Simulation summary

Compound  Space group  Case  Functional  Remark  net magnetization [Bohr magnetons per atom]
KScRu<sub>2</sub>O<sub>6</sub>  Imm2, orthorhombic  -  BEEF-vdW  -  0.39
CaMnOS  Cmc2<sub>1</sub>, orthorhombic  -  HSE06  not the ground state  1.25
SrCaNi3  P3m1  (11-20) surface, 6.0 Å film  WC  -  0.17
(11-20)-oriented Mg<sub>2</sub>NiO<sub>3</sub> surface  P-3m1, trigonal  7.5-Å-thick slab  HSE06  -  0.33
potassium hexafluororhodate(IV)  P-3m1, trigonal  -  OFR2  -  0.11
(0001)-oriented CmCl<sub>3</sub> surface  P6<sub>3</sub>/m, hexagonal  8.2-Å-thick slab  PBEsol  -  1.75
(110)-oriented Fe<sub>2</sub>Co surface  I4/mmm, tetragonal  9.9-Å-thick slab  PBEsol  -  2.34
(100)-oriented orthorhombic bismuth ferrite surface  -  11.1-Å-thick slab  HSE06  not the ground state  1.00
MnRh<sub>2</sub>Si  Fm-3m, cubic  -  SOGGA  -  1.14
Ga<sub>7</sub>FeN  I4mm, tetragonal  -  PBEsol  -  0.27
Ti<sub>2</sub>CrIr  Fm-3m, cubic  -  mBEEF  -  0.20
(11-20)-oriented Cr<sub>2</sub>HfVN<sub>4</sub> surface  R3m, rhombohedral  4.5-Å-thick slab  PBEsol  -  0.59
Co3Ge2  R-3m  (10-11) surface, 4.2 Å film  PBEsol  doubtful  0.65
FePd<sub>3</sub>Cu  Cmcm, orthorhombic  -  r²SCAN  -  0.83
(110)-oriented Mg<sub>3</sub>Gd<sub>2</sub>Ni<sub>2</sub> surface  Cmmm, orthorhombic  7.6-Å-thick slab  HISS  -  2.15
WCo<sub>4</sub>  I4/m, tetragonal  -  r²SCAN  -  1.03
ScHfCo<sub>2</sub>  P4/mmm, tetragonal  -  r²SCAN  -  0.29
Co10Ni5Pt  Immm  -  PBEsol  -  1.27
Fe<sub>3</sub>Pt<sub>2</sub>  -  (001) thin film, roughly 9 Å in thickness, a {100} face of the cubic parent, outermost iron substituted with manganese  MVS  -  2.51
Hf<sub>3</sub>Cr<sub>2</sub>N<sub>5</sub>  I4/mmm, tetragonal  -  r2SCAN+rVV10  -  0.60
Cu4Ni2SiGeO10  Cm  -  HSE06  -  0.44
(100)-oriented Co<sub>2</sub>PdNi surface  I-4m2, tetragonal  3.6-Å-thick slab  BLYP  -  1.19
Co2Ni2GeSi3  Fmm2  (110) surface, 4.4 Å film  LDA  -  0.00
CoPtCu5  Cm  -  r²SCAN  -  0.26